DFT results

Formula & Space group & Case & Theory & Result \\
\hline
ordered Mg0.5Zn0.5Te & P3m1 & p-type conduction & HSE06 with spin–orbit coupling & (PF/τ)_max (300 K, abs(S) ≥ 100 μV/K) 5.5 ×10¹⁰ W/(m K² s) \\
Mg2GeI6 & P-31m & evaluated at temperature T = 300 K & r2SCAN+rVV10 & ω at 50% κph accumulation 29 cm⁻¹; ω at 90% κph accumulation 61 cm⁻¹ \\